Calculated properties

Within r²SCAN, cubic Zn₃BeTe₄ [P-43m] ((111) in-plane biaxial strain of -0.75%) is found to have an average volume per atom of 26.7 Å^3/atom.

rhombohedral AuKCl₂ [R-3m] was studied in HSE06, where its theoretical direct gap Eg,dir equals 5.263 eV.

Within PBEsol, monoclinic Be₂Rb₂Br₅Cl [Cm] is found to have a heat of formation of -1.52 eV atom⁻¹.

CaMnAs [P4/nmm] was studied in r2SCAN+D3(BJ), where its magnetization M equals 1.33 Bohr magnetons per atom.